Compound  Space group  System  Method  Remark  Result
Al6ZnSiN8  Pm  neutral point defect V_N (site 5 of 6), 32-atom supercell  r²SCAN0  -  calculated ε(lowest unoccupied) − ε(highest occupied) 2.396 eV; net spin magnetic moment per cell 1 μ_B; maximum local spin moment 0.086 μ_B
AlGa2NAs2  Pm  point defect Cd_Al (next to 4 As), 1 of 4 replaced  r2SCAN  -  calculated ε(lowest unoccupied) − ε(highest occupied) 0.000 eV
InGaPAs  R3m  Sn substituting for P (next to 1 Ga and 3 In), 1 in 8  PBE  doubtful: the moment doesn't fit the electron count, so bands are partly filled on this k-mesh  calculated ε(lowest unoccupied) − ε(highest occupied) 0.000 eV
cubic trisodium bismuthide  -  -  PBEsol  -  calculated ε(lowest unoccupied) − ε(highest occupied) 0.000 eV
Al5GaAs4Sb2  P1  point defect Si_Al (site 3 of 5), 1 of 10 replaced  PBEsol  -  calculated ε(lowest unoccupied) − ε(highest occupied) 0.000 eV
Ge2InSbSe5  P3m1  neutral Ge interstitial, 36-atom cell  r²SCAN0  doubtful: the step to a band edge, which was taken from another method's bands, may not hold here  calculated ε(lowest unoccupied) − ε(highest occupied) 0.000 eV
ordered Hg0.5Zn0.5S0.5Te0.5  Pmm2  -  LDA  -  calculated ε(lowest unoccupied) − ε(highest occupied) 0.000 eV
ordered In0.75Ga0.25As  R3m  point defect Si_Ga, 1 of 4 replaced  PBEsol  -  calculated ε(lowest unoccupied) − ε(highest occupied) 0.000 eV